Crystal  System  Method  Remark  Result
TiN(001)/amorphous HfO₂/TiN(001) with an excess of 5.2 O atoms nm⁻²  Hf atom (bonded to 5 O at 2.00 to 2.14 Å and 1 F at 2.06 Å; bonded to the added F; 3.1 Å into the amorphous HfO2 from the electrode's outer plane) at interstitial F (2.5 Å into the amorphous HfO2 from the electrode's outer plane) in a stack  PBEsol ΔSCF on r2SCAN geometries  atoms' shifts narrowly missed their lab check; one small model of the interface; the stack has a lower, rebuilt form; includes a wider rearrangement of the stack; atoms move off their sites; the frozen core made Hf's shifts 21% too large in test molecules  Hf 4f CLS vs. the same atom with the defect absent -0.24 eV; Hf 4f chemical shift due to initial-state effects, relative to the same atom in the defect-free system -0.36 eV; final-state contribution to the Hf 4f core-level shift relative to the same atom without the defect 0.12 eV
non-crystalline HfO₂ layer over a non-crystalline Al₂O₃ underlayer  Hf atom (bonded to 6 O at 1.97 to 2.49 Å; 3.8 Å from the defect's centre; 0.5 Å into the amorphous HfO2 from the interface) at an O vacancy (charge 0; 4.1 Å into the amorphous HfO2 from the interface) in a stack  HSE06 ΔSCF  atoms' shifts narrowly missed their lab check; one small model of the interface; the frozen core made Hf's shifts 21% too large in test molecules  Hf 4f core-electron binding energy shift (ΔCEBE), zeroed at the interior average of the amorphous HfO₂ film without the defect -0.39 eV